First-principles data

DFT (r2SCAN) run on tetragonal rutile SnO2, osmium substitutional on tin (Os_Sn), in its lowest form at each charge (remark: the supercell may bias an open shell's anisotropy; not checked against measurements) finished: lowest eigenvalue of the elastic dipole tensor in charge state 0 (positive for lattice expansion) = -5.1 eV, intermediate eigenvalue of the elastic dipole tensor in charge state 0 (positive for lattice expansion) = -4.3 eV, highest principal component of the elastic dipole tensor, P_max (charge state 0, positive for expansion of the host) = -1.6 eV
ωB97X-D3(BJ) run on gas-phase reaction Ta(CH3O)(CH3)3Cl + CH3OH → Ta(CH3O)2(CH3)3 + HCl finished: new Ta–O bond length in the first product = 1.89 angstrom, Mayer bond index for the Ta-O bond formed in the first product = 1.11, q_Ta (Hirshfeld, product 1) = 0.74 e, d(H–Cl) of the new bond in the second product = 1.28 angstrom, H-Cl Mayer BO (bond formed, product 2) = 0.99